DFT results

| compound | space group | case | measured | functional | result |
|---|---|---|---|---|---|
| Na2InBO4 | I-4, #82 | - | - | DD-r2SCANH | computed direct gap Eg,dir 5.856 eV |
| In2ScAlO6 | C2/m | - | - | evGW@r2SCAN | computed direct gap Eg,dir 3.704 eV |
| FrAgCu2S2 | C2/m, #12 | - | - | DSH | computed direct gap Eg,dir 3.921 eV |
| RbAu2PSe4 | I222, #23 | (001) plane strained biaxially by +1.5% | - | HSE06 | computed direct gap Eg,dir 2.327 eV; directional harmonic mean hole mass ⟨1/mh*⟩⁻¹ 0.708 mₑ; strain energy per atom 1.644 meV per atom; average in-plane normal stress (+ tensile, − compressive) 0.568 GPa |
| CaNbVO6 | Cm, #8 | shear strain of +3% between the [010] and [100] directions | - | HSE06 | computed direct gap Eg,dir 4.068 eV; median ħω of optical transitions 8.125 eV |
| K2S3 | Cmc21, #36 | ε_[100] = +0.8%, uniaxial | - | evGW0@r2SCAN | computed direct gap Eg,dir 3.505 eV |
| cristobalite-type GeO2 | P41212, #92 | ε_[100] = +2%, uniaxial | unstrained GeO2 (rutile, P42/mnm): band gap 4.68 eV | DD-RSH-CAM | computed direct gap Eg,dir 8.265 eV |
| Zn2Cd3SeTe4 | Cm, #8 | - | - | evGW0@r2SCAN | computed direct gap Eg,dir 1.841 eV |